According to r2SCAN with HSE06 band edges, an interstitial H atom (H_i) in rhombohedral RbTmO2 (R-3m) (remark: 4f levels left out) has a transition level ε(+1/-1) measured from the VBM of 3.62 eV and a transition level ε(+1/-1) measured down from the CBM of 1.54 eV. According to HSE06, an interstitial H atom (H_i) in beta-ThCl4 has a transition level ε(+1/-1) measured from the VBM of 3.10 eV and a transition level ε(+1/-1) measured down from the CBM of 2.21 eV.